Calculated properties

We ran PBEsol ΔSCF on r2SCAN+rVV10 geometries on a C atom (in a molecule with no bond to the surface; bonded to 3 F and C) of intact adsorbed CF3COOH on silylated SiO<sub>2</sub> (α-cristobalite, (101) face) with 2.4 –OSi(CH₃)₃ and 2.4 residual OH per nm² (areal coverage of 0.61 per square nanometer) (remark: not checked against measurements; one of several forms of this termination; at best metastable, as a reacted form is lower) and found that its C 1s XPS chemical shift referenced to the C atom bonded to C and 3 F in the free CF<sub>3</sub>COOH molecule is -1.27 eV.
When a C atom (in C11H24N3Zr; bonded to 3 H, N and Zr) of reacted ZrCp(NMe2)3 (turned into C11H24N3Zr (with H from the slab, on Hf and O)) on monoclinic HfO<sub>2</sub>(001) hydroxylated to 7.6 bridged OH groups/nm² (areal coverage of 0.95 per square nanometer) is calculated with r2SCAN ΔSCF on r2SCAN+rVV10 geometries (remark: not checked against measurements; other products may be lower), the ΔE<sub>B</sub>(C 1s) vs. gas-phase CpZr[N(CH3)2]3 (C bonded to 3 H and N) is -0.61 eV, the initial-state part of the C 1s shift (relative to C bonded to 3 H and N in gaseous ZrCp(NMe2)3) is 0.76 eV and the final-state (screening) part of the C 1s shift relative to C bonded to 3 H and N in gaseous ZrCp(NMe2)3 is -1.37 eV.